Simulation summary

Within PBE, Rb₆GaAlO₆ (Cm, no. 8) is found to have a ΔH_f of -1.73 eV/atom.